Relaxed structures from a DFT study of these cases:
- interstitial I in PtAl2 (Fm-3m); I takes a site of Pt and pushes that atom out
- a neutral Al vacancy in PtAl2 (Fm-3m)
- I trapped at a vacancy of Al in PtAl2 (Fm-3m)
- a neutral Pt vacancy in PtAl2 (Fm-3m)
- I trapped at a vacancy of Pt in PtAl2 (Fm-3m)
- I migration by the interstitial mechanism in PtAl2 (Fm-3m); at rest I takes a site of Pt and pushes that atom out

They can include metastable forms, forms that only their symmetry keeps from distorting, and reference structures, such as a clean host or a free molecule. Many lattices were held, and may come from another functional. Learned potentials proposed many of the starting structures, and made any amorphous part.

A supercell (64 Al, 1 I and 32 Pt atoms), relaxed in r2SCAN:
97
Lattice="0 -11.8049 0 -11.8049 0 0 0 0 -11.8049" pbc="T T T"
Pt -5.854 -0.024 -11.804
Pt -8.849 -8.863 -11.707
Al -10.61 -10.157 -10.577
Al -10.602 -1.742 -10.571
Al -7.203 -10.246 -10.507
Al -7.194 -1.688 -10.524
Al -10.396 -7.272 -10.38
Al -7.289 -7.285 -10.385
Al -4.318 -1.532 -10.366
Al -4.356 -10.274 -10.347
Al -1.508 -10.321 -10.316
Al -4.471 -7.412 -10.267
Al -1.474 -7.375 -10.314
Al -10.303 -4.471 -10.291
Al -7.38 -4.458 -10.299
Al -1.501 -4.46 -10.323
Al -4.421 -4.438 -10.313
Al -1.514 -1.477 -10.306
Pt -5.827 -0.034 -8.876
Pt -2.931 -11.777 -8.848
Pt -6.027 -8.9 -8.791
Pt -11.755 -8.832 -8.841
Pt -8.83 -5.991 -8.846
Pt -2.974 -5.935 -8.84
Pt -5.878 -2.953 -8.844
Pt -0.055 -3.012 -8.84
I -9.145 -0.153 -8.758
Al -8.79 -8.801 -8.739
Al -1.518 -10.325 -7.37
Al -4.444 -7.387 -7.369
Al -1.482 -7.381 -7.368
Al -10.297 -4.472 -7.396
Al -7.382 -4.447 -7.389
Al -4.428 -4.433 -7.38
Al -4.329 -1.522 -7.354
Al -1.53 -1.47 -7.38
Al -4.418 -10.265 -7.333
Al -7.256 -7.261 -7.28
Al -10.426 -7.24 -7.32
Al -1.508 -4.453 -7.345
Al -7.222 -1.658 -7.194
Al -10.619 -10.151 -7.094
Al -10.653 -1.786 -7.067
Pt -8.823 -8.826 -6.02
Pt -5.882 -11.798 -5.939
Pt -2.962 -8.829 -5.88
Pt -8.851 -2.972 -5.872
Pt -5.85 -5.864 -5.849
Pt -0.026 -5.881 -5.835
Pt -2.971 -2.958 -5.85
Pt -0.061 -0.022 -5.829
Al -7.378 -10.324 -4.494
Al -10.274 -7.41 -4.45
Al -10.287 -10.336 -4.41
Al -4.458 -10.318 -4.43
Al -1.48 -10.296 -4.405
Al -7.368 -7.393 -4.439
Al -4.431 -7.379 -4.405
Al -1.476 -7.383 -4.409
Al -10.308 -4.439 -4.401
Al -7.37 -4.426 -4.408
Al -4.414 -4.417 -4.38
Al -1.497 -4.423 -4.392
Al -1.504 -1.483 -4.385
Al -10.298 -1.448 -4.364
Al -7.388 -1.438 -4.415
Al -4.467 -1.418 -4.429
Pt -8.818 -11.765 -2.952
Pt -2.976 -11.771 -2.954
Pt -5.92 -8.853 -2.963
Pt -11.769 -8.832 -2.962
Pt -5.896 -2.93 -2.963
Pt -8.832 -5.938 -2.947
Pt -2.956 -5.923 -2.938
Pt -11.8 -2.959 -2.945
Al -10.304 -10.335 -1.505
Al -7.367 -10.333 -1.48
Al -4.447 -10.315 -1.478
Al -1.478 -10.295 -1.486
Al -10.301 -7.393 -1.457
Al -7.378 -7.402 -1.456
Al -4.442 -7.389 -1.483
Al -1.466 -7.393 -1.481
Al -10.3 -4.434 -1.485
Al -7.361 -4.431 -1.479
Al -4.429 -4.419 -1.498
Al -1.482 -4.434 -1.506
Al -10.292 -1.451 -1.518
Al -7.376 -1.451 -1.509
Al -4.422 -1.471 -1.496
Al -1.495 -1.472 -1.506
Pt -2.963 -8.816 0
Pt -5.857 -5.89 -0.019
Pt -0.024 -5.876 -0.04
Pt -8.848 -2.964 -0.01
Pt -2.933 -2.982 -0.037
Pt -0.047 -0.02 -0.046

A supercell (64 Al, 1 I and 32 Pt atoms), relaxed in r2SCAN:
97
Lattice="0 -11.8049 0 -11.8049 0 0 0 0 -11.8049" pbc="T T T"
Pt -8.857 -2.991 -11.794
Pt -8.855 -8.784 -11.742
Al -7.098 -10.119 -10.617
Al -10.576 -1.703 -10.577
Al -10.473 -7.299 -10.474
Al -7.194 -1.649 -10.532
Al -1.491 -7.384 -10.35
Al -7.267 -7.258 -10.403
Al -10.371 -4.544 -10.371
Al -7.342 -4.522 -10.381
Al -4.377 -10.338 -10.314
Al -1.415 -10.316 -10.321
Al -4.413 -7.396 -10.33
Al -4.407 -4.422 -10.335
Al -1.496 -4.418 -10.331
Al -4.395 -1.475 -10.315
Al -1.505 -1.48 -10.291
I -9.115 -11.548 -9.115
Pt -2.941 -11.801 -8.861
Pt -11.742 -8.785 -8.855
Pt -5.965 -8.842 -8.857
Al -8.947 -8.731 -8.947
Pt -8.855 -6.013 -8.856
Pt -2.951 -5.915 -8.861
Pt -11.794 -2.991 -8.858
Pt -5.915 -2.974 -8.864
Pt -8.843 -3.007 -8.842
Al -4.397 -10.333 -7.409
Al -1.499 -10.333 -7.421
Al -4.423 -7.387 -7.387
Al -1.484 -7.396 -7.398
Al -4.41 -4.425 -7.396
Al -1.498 -4.421 -7.388
Al -4.4 -1.48 -7.411
Al -1.502 -1.485 -7.399
Al -10.403 -7.259 -7.268
Al -7.291 -7.294 -7.291
Al -10.38 -4.522 -7.342
Al -7.34 -4.529 -7.341
Al -7.156 -10.172 -7.157
Al -10.531 -1.65 -7.194
Al -7.226 -1.623 -7.226
Al -10.617 -10.12 -7.098
Pt -8.857 -8.842 -5.966
Pt -2.945 -8.86 -5.915
Pt -8.864 -2.974 -5.915
Pt -2.959 -2.948 -5.905
Pt -5.901 -0.024 -5.902
Pt -0.025 -0.026 -5.879
Pt -5.845 -5.88 -5.845
Pt -0.072 -5.891 -5.841
Al -10.314 -10.338 -4.378
Al -7.408 -10.333 -4.398
Al -4.439 -10.327 -4.439
Al -1.471 -10.326 -4.436
Al -10.329 -7.397 -4.414
Al -7.386 -7.388 -4.425
Al -4.423 -7.416 -4.423
Al -1.494 -7.404 -4.413
Al -10.335 -4.422 -4.407
Al -7.395 -4.424 -4.41
Al -4.405 -4.399 -4.406
Al -1.502 -4.397 -4.402
Al -10.314 -1.475 -4.396
Al -7.411 -1.48 -4.401
Al -4.423 -1.467 -4.424
Al -1.496 -1.478 -4.423
Pt -2.954 -11.784 -2.954
Pt -8.861 -5.915 -2.952
Pt -2.962 -5.913 -2.963
Pt -5.904 -2.948 -2.961
Pt -8.861 -11.801 -2.941
Pt -5.914 -8.86 -2.945
Pt -0.002 -8.86 -2.946
Pt -0.01 -2.937 -2.944
Al -7.421 -10.333 -1.499
Al -4.436 -10.326 -1.472
Al -1.481 -10.305 -1.482
Al -10.35 -7.384 -1.492
Al -7.397 -7.396 -1.484
Al -4.412 -7.404 -1.495
Al -1.499 -7.392 -1.5
Al -10.33 -4.419 -1.497
Al -7.387 -4.421 -1.498
Al -4.401 -4.397 -1.503
Al -1.517 -4.399 -1.517
Al -10.29 -1.48 -1.505
Al -7.399 -1.485 -1.502
Al -4.422 -1.478 -1.497
Al -1.497 -1.469 -1.498
Al -10.321 -10.316 -1.415
Pt -5.841 -5.891 -0.072
Pt -0.083 -5.869 -0.084
Pt -0.067 -0.034 -0.067
Pt -2.945 -8.86 -0.003
Pt -2.944 -2.936 -0.011
Pt -5.879 -0.025 -0.026

A supercell (64 Al, 1 I and 32 Pt atoms), relaxed in r2SCAN:
97
Lattice="0 -11.8049 0 -11.8049 0 0 0 0 -11.8049" pbc="T T T"
Pt -8.774 -8.774 -11.796
Pt -2.98 -2.98 -11.8
I -10.478 -10.478 -10.477
Al -7.21 -10.369 -10.369
Al -7.279 -7.278 -10.4
Al -10.369 -7.21 -10.369
Al -4.448 -10.312 -10.311
Al -1.641 -10.338 -10.336
Al -4.422 -7.386 -10.319
Al -1.473 -7.383 -10.334
Al -10.312 -4.448 -10.312
Al -7.386 -4.422 -10.318
Al -4.432 -4.431 -10.305
Al -1.473 -4.431 -10.322
Al -10.337 -1.641 -10.337
Al -7.382 -1.473 -10.336
Al -4.431 -1.473 -10.322
Al -1.511 -1.511 -10.309
Pt -8.773 -11.796 -8.773
Pt -11.796 -8.774 -8.773
Al -8.759 -8.758 -8.756
Pt -5.958 -8.814 -8.813
Pt -8.815 -5.957 -8.813
Pt -2.953 -5.907 -8.849
Pt -5.908 -2.951 -8.848
Pt -0.006 -2.962 -8.839
Pt -2.962 -0.006 -8.838
Al -4.423 -10.32 -7.384
Al -1.473 -10.335 -7.382
Al -4.413 -7.363 -7.362
Al -1.475 -7.373 -7.373
Al -10.32 -4.421 -7.384
Al -7.363 -4.412 -7.362
Al -4.416 -4.415 -7.388
Al -1.481 -4.425 -7.378
Al -10.335 -1.473 -7.382
Al -7.374 -1.474 -7.371
Al -4.424 -1.48 -7.377
Al -1.476 -1.477 -7.383
Al -7.278 -10.401 -7.276
Al -10.402 -7.278 -7.277
Al -10.37 -10.371 -7.208
Al -7.25 -7.249 -7.247
Pt -8.815 -8.815 -5.955
Pt -2.953 -8.85 -5.907
Pt -0.031 -5.866 -5.865
Pt -8.85 -2.952 -5.905
Pt -2.955 -2.955 -5.9
Pt -5.866 -0.03 -5.863
Pt -0.029 -0.029 -5.873
Pt -5.837 -5.837 -5.836
Al -10.314 -10.313 -4.447
Al -7.386 -10.319 -4.42
Al -4.431 -10.306 -4.43
Al -1.474 -10.324 -4.43
Al -10.321 -7.386 -4.42
Al -7.363 -7.363 -4.411
Al -4.416 -7.389 -4.415
Al -1.48 -7.379 -4.424
Al -10.307 -4.432 -4.43
Al -7.389 -4.416 -4.414
Al -4.394 -4.395 -4.394
Al -1.497 -4.421 -4.42
Al -10.324 -1.474 -4.43
Al -7.378 -1.481 -4.422
Al -4.421 -1.498 -4.42
Al -1.486 -1.486 -4.431
Pt -2.98 -11.802 -2.978
Pt -5.907 -8.85 -2.951
Pt -0.007 -8.841 -2.961
Pt -8.85 -5.908 -2.951
Pt -2.955 -5.901 -2.955
Pt -11.802 -2.98 -2.978
Pt -5.9 -2.956 -2.954
Pt -8.84 -0.007 -2.962
Al -10.337 -10.338 -1.641
Al -1.566 -1.567 -1.565
Al -7.383 -10.336 -1.473
Al -4.431 -10.322 -1.472
Al -1.511 -10.31 -1.51
Al -10.336 -7.383 -1.473
Al -7.373 -7.373 -1.474
Al -4.424 -7.378 -1.479
Al -1.476 -7.383 -1.475
Al -10.323 -4.431 -1.472
Al -7.379 -4.425 -1.479
Al -4.421 -4.423 -1.496
Al -1.486 -4.433 -1.484
Al -10.309 -1.512 -1.51
Al -7.382 -1.476 -1.475
Al -4.433 -1.486 -1.484
Pt -0.181 -0.183 -0.181
Pt -2.962 -8.839 -0.005
Pt -5.866 -5.865 -0.029
Pt -0.029 -5.874 -0.027
Pt -8.839 -2.962 -0.006
Pt -5.872 -0.027 -0.027

A supercell (64 Al, 1 I and 32 Pt atoms), relaxed in r2SCAN:
97
Lattice="0 -11.8049 0 -11.8049 0 0 0 0 -11.8049" pbc="T T T"
Pt -8.844 -8.844 -11.791
Pt -2.962 -8.844 -11.791
Pt -8.844 -2.962 -11.791
Pt -2.963 -2.962 -11.791
I -0.001 -0.001 -11.413
Al -7.332 -10.353 -10.336
Al -4.475 -10.353 -10.336
Al -7.374 -7.374 -10.334
Al -4.432 -7.374 -10.335
Al -10.354 -7.331 -10.336
Al -1.453 -7.331 -10.336
Al -10.354 -4.474 -10.336
Al -1.453 -4.474 -10.336
Al -7.374 -4.432 -10.334
Al -4.432 -4.432 -10.335
Al -7.332 -1.453 -10.336
Al -4.475 -1.452 -10.336
Al -10.059 -10.059 -10.022
Al -1.748 -10.059 -10.022
Al -10.058 -1.748 -10.022
Al -1.748 -1.748 -10.022
Pt -5.903 -8.832 -8.845
Pt -0.001 -8.804 -8.792
Pt -8.832 -5.903 -8.845
Pt -2.974 -5.903 -8.845
Pt -5.903 -2.974 -8.845
Pt -0.001 -3.002 -8.792
Pt -8.804 0 -8.792
Pt -3.002 0 -8.792
Al -7.353 -10.317 -7.355
Al -4.454 -10.317 -7.355
Al -10.318 -7.352 -7.355
Al -7.359 -7.359 -7.374
Al -4.447 -7.359 -7.374
Al -1.489 -7.352 -7.355
Al -10.318 -4.453 -7.356
Al -1.489 -4.453 -7.356
Al -7.359 -4.447 -7.374
Al -4.447 -4.447 -7.375
Al -7.353 -1.489 -7.355
Al -4.454 -1.489 -7.355
Al -10.335 -10.335 -7.322
Al -1.471 -10.335 -7.322
Al -10.336 -1.471 -7.322
Al -1.471 -1.47 -7.322
Pt -8.813 -8.812 -5.904
Pt -2.994 -8.813 -5.904
Pt -5.903 -5.903 -5.883
Pt -0.001 -5.903 -5.869
Pt -8.813 -2.994 -5.904
Pt -2.994 -2.993 -5.904
Pt -5.904 -0.001 -5.869
Pt 0 0 -5.891
Al -10.277 -10.276 -4.511
Al -1.53 -10.277 -4.511
Al -10.277 -1.53 -4.511
Al -1.53 -1.529 -4.511
Al -7.372 -10.332 -4.405
Al -4.435 -10.332 -4.405
Al -10.332 -7.372 -4.405
Al -7.367 -7.367 -4.409
Al -4.439 -7.367 -4.409
Al -1.474 -7.372 -4.405
Al -10.332 -4.434 -4.405
Al -7.367 -4.439 -4.409
Al -4.439 -4.439 -4.409
Al -1.475 -4.434 -4.405
Al -7.372 -1.474 -4.405
Al -4.435 -1.474 -4.405
Pt -0.001 -8.873 -2.964
Pt -5.903 -8.845 -2.952
Pt -8.845 -5.903 -2.953
Pt -2.961 -5.903 -2.952
Pt -5.903 -2.961 -2.952
Pt -0.001 -2.933 -2.964
Pt -8.873 0 -2.964
Pt -2.933 0 -2.964
Pt -0.001 -0.001 -2.985
Al -10.148 -10.147 -1.618
Al -1.659 -10.147 -1.619
Al -10.147 -1.659 -1.619
Al -1.659 -1.659 -1.619
Al -7.359 -10.341 -1.474
Al -4.448 -10.342 -1.474
Al -10.342 -7.359 -1.474
Al -7.38 -7.38 -1.472
Al -4.426 -7.38 -1.472
Al -1.464 -7.359 -1.474
Al -10.342 -4.447 -1.474
Al -7.38 -4.426 -1.472
Al -4.426 -4.426 -1.472
Al -1.464 -4.447 -1.474
Al -7.359 -1.464 -1.474
Al -4.448 -1.464 -1.474
Pt -5.903 -5.903 -0.007
Pt -0.001 -5.903 -0.024
Pt -5.903 0 -0.024

A supercell (63 Al, 1 I and 32 Pt atoms), relaxed in r2SCAN:
96
Lattice="0 -11.8049 0 -11.8049 0 0 0 0 -11.8049" pbc="T T T"
Pt -5.916 -11.787 -11.785
Pt -2.968 -8.839 -11.785
Pt -11.784 -5.915 -11.786
Pt -8.842 -2.971 -11.786
Pt -11.725 -11.726 -11.725
Pt -3.032 -3.034 -11.721
Al -10.313 -10.318 -10.316
Al -7.383 -10.318 -10.318
Al -4.434 -10.322 -10.322
Al -1.494 -10.319 -10.319
Al -10.317 -7.385 -10.319
Al -7.379 -7.379 -10.336
Al -4.438 -7.374 -10.318
Al -1.473 -7.378 -10.329
Al -10.322 -4.434 -10.321
Al -7.372 -4.439 -10.318
Al -4.44 -4.445 -10.315
Al -1.456 -4.438 -10.317
Al -10.319 -1.494 -10.319
Al -7.378 -1.478 -10.329
Al -4.437 -1.456 -10.316
Al -1.474 -1.477 -10.189
Pt -2.968 -11.786 -8.839
Pt -11.803 -8.85 -8.85
Pt -5.919 -8.838 -8.838
Pt -8.839 -5.919 -8.837
Pt -2.949 -5.911 -8.848
Pt -11.784 -2.971 -8.838
Pt -5.907 -2.953 -8.849
Pt -8.845 -0.001 -8.848
Al -10.316 -10.319 -7.385
Al -7.378 -10.337 -7.378
Al -4.437 -10.318 -7.373
Al -1.473 -10.329 -7.379
Al -10.335 -7.38 -7.379
Al -7.377 -7.378 -7.377
Al -4.42 -7.378 -7.378
Al -1.472 -7.379 -7.38
Al -10.316 -4.439 -7.372
Al -7.376 -4.421 -7.379
Al -4.437 -4.439 -7.385
Al -1.475 -4.429 -7.378
Al -10.327 -1.474 -7.378
Al -7.376 -1.477 -7.379
Al -4.426 -1.477 -7.379
Al -1.475 -1.476 -7.378
Pt -11.784 -11.785 -5.916
Pt -8.837 -8.838 -5.918
Pt -2.948 -8.847 -5.911
Pt -11.803 -5.909 -5.91
Pt -5.917 -5.917 -5.917
Pt -8.846 -2.951 -5.91
Pt -2.97 -2.973 -5.917
Pt -5.907 -0.001 -5.91
Al -1.471 -1.478 -4.569
Al -10.321 -10.322 -4.434
Al -7.371 -10.319 -4.439
Al -4.438 -10.315 -4.445
Al -1.456 -10.318 -4.439
Al -10.316 -7.372 -4.439
Al -7.376 -7.38 -4.421
Al -4.436 -7.385 -4.438
Al -1.475 -7.378 -4.428
Al -10.312 -4.442 -4.441
Al -7.383 -4.438 -4.438
Al -4.433 -4.434 -4.433
Al -1.493 -4.44 -4.439
Al -10.317 -1.459 -4.439
Al -7.377 -1.476 -4.428
Al -4.436 -1.495 -4.439
Pt -8.841 -11.786 -2.971
Pt -3.035 -11.722 -3.031
Pt -11.785 -8.838 -2.971
Pt -5.906 -8.85 -2.952
Pt -8.845 -5.91 -2.951
Pt -2.969 -5.916 -2.971
Pt -11.723 -3.033 -3.034
Pt -5.915 -2.97 -2.97
Al -10.319 -10.319 -1.495
Al -7.378 -10.33 -1.476
Al -4.439 -10.316 -1.453
Al -1.476 -10.19 -1.476
Al -10.327 -7.378 -1.475
Al -7.377 -7.38 -1.476
Al -4.426 -7.378 -1.477
Al -1.474 -7.378 -1.476
Al -1.475 -4.566 -1.474
Al -10.317 -4.439 -1.459
Al -7.378 -4.427 -1.475
Al -4.437 -4.439 -1.494
Al -10.19 -1.476 -1.476
Al -7.379 -1.476 -1.476
Al -4.568 -1.479 -1.471
I -1.478 -1.477 -1.477
Pt -8.847 -8.849 -0.001
Pt -5.908 -5.91 -0.001

A supercell (64 Al, 1 I and 31 Pt atoms), relaxed in r2SCAN:
96
Lattice="0 -11.8049 0 -11.8049 0 0 0 0 -11.8049" pbc="T T T"
Al -7.341 -10.338 -10.338
Al -4.464 -10.338 -10.337
Al -7.375 -7.375 -10.324
Al -4.431 -7.375 -10.324
Al -10.337 -7.342 -10.338
Al -1.469 -7.342 -10.337
Al -10.337 -4.464 -10.338
Al -1.469 -4.464 -10.338
Al -7.375 -4.432 -10.324
Al -4.432 -4.432 -10.324
Al -7.342 -1.469 -10.338
Al -4.464 -1.469 -10.337
Al -10.094 -10.095 -10.095
Al -1.712 -10.095 -10.095
Al -10.097 -1.71 -10.097
Al -1.71 -1.71 -10.097
Pt -5.903 -8.837 -8.836
Pt 0 -8.832 -8.832
Pt -8.837 -5.903 -8.836
Pt -2.97 -5.903 -8.836
Pt -5.903 -2.97 -8.836
Pt -0.001 -2.974 -8.832
Pt -8.832 -0.001 -8.833
Pt -2.974 -0.001 -8.832
Al -7.375 -10.324 -7.375
Al -4.431 -10.324 -7.375
Al -10.324 -7.375 -7.374
Al -7.373 -7.373 -7.372
Al -4.433 -7.373 -7.372
Al -1.482 -7.375 -7.375
Al -10.325 -4.431 -7.375
Al -7.373 -4.434 -7.373
Al -4.433 -4.433 -7.372
Al -1.482 -4.431 -7.375
Al -7.375 -1.482 -7.375
Al -4.431 -1.483 -7.375
Al -10.337 -10.338 -7.342
Al -1.468 -10.338 -7.342
Al -10.337 -1.469 -7.343
Al -1.469 -1.469 -7.342
Pt -8.837 -8.837 -5.903
Pt -2.969 -8.837 -5.903
Pt -5.903 -5.904 -5.903
Pt -0.001 -5.904 -5.903
Pt -8.837 -2.97 -5.903
Pt -2.969 -2.97 -5.903
Pt -5.903 -0.001 -5.903
Pt 0 -0.001 -5.904
Al -10.338 -10.338 -4.464
Al -1.468 -10.338 -4.464
Al -10.338 -1.468 -4.465
Al -1.468 -1.469 -4.465
Al -7.375 -10.324 -4.431
Al -4.431 -10.324 -4.431
Al -10.324 -7.375 -4.431
Al -7.373 -7.373 -4.433
Al -4.433 -7.373 -4.434
Al -1.482 -7.375 -4.431
Al -10.324 -4.432 -4.432
Al -7.373 -4.434 -4.433
Al -4.433 -4.434 -4.434
Al -1.483 -4.432 -4.431
Al -7.375 -1.483 -4.432
Al -4.432 -1.482 -4.431
Pt -5.903 -8.837 -2.97
Pt 0 -8.833 -2.974
Pt -8.837 -5.904 -2.97
Pt -2.97 -5.904 -2.97
Pt -5.903 -2.97 -2.97
Pt 0 -2.975 -2.974
Pt -8.832 -0.001 -2.974
Pt -2.974 -0.001 -2.974
Al -10.096 -10.096 -1.709
Al -1.71 -10.097 -1.709
Al -10.093 -1.713 -1.712
Al -1.712 -1.713 -1.712
Al -7.342 -10.338 -1.468
Al -4.464 -10.338 -1.469
Al -7.375 -7.375 -1.482
Al -4.432 -7.375 -1.482
Al -10.337 -7.343 -1.468
Al -1.468 -7.343 -1.468
Al -10.338 -4.465 -1.468
Al -1.468 -4.465 -1.469
Al -7.375 -4.432 -1.482
Al -4.432 -4.432 -1.482
Al -7.341 -1.469 -1.469
Al -4.465 -1.469 -1.468
Pt -8.831 -8.832 0
Pt -2.974 -8.832 0
Pt -5.903 -5.903 0
Pt 0 -5.903 0
Pt -8.832 -2.974 -0.001
Pt -2.974 -2.975 -0.001
Pt -5.903 -0.001 0
I -0.001 -0.003 -0.003
